Simulation summary

We ran r2SCAN+rVV10 on the ligand transfer F* + AlCl(CH3)2 → CH3* + AlFCl(CH3), which hands CH3 to a top Sc atom (originally bonded to 5 F; already with 2 CH3 in place of as many F) on ScF3(100), fivefold site (1.62 nm² cell) and found that its carbon-scandium distance in the transition-state geometry, for the bond that forms is 2.26 Å, its aluminum-fluorine distance in the transition-state geometry, for the bond that forms is 1.79 Å, its r(Al-C) at the TS, bond broken is 2.95 Å, its F-Sc distance at the transition state, a bond that the reaction breaks, shorter of two is 2.10 Å, its F-Sc distance at the transition state, a bond that the reaction breaks, longer of two is 3.06 Å and its lower bound on the magnitude of the transition-state imaginary frequency is 56 cm⁻¹.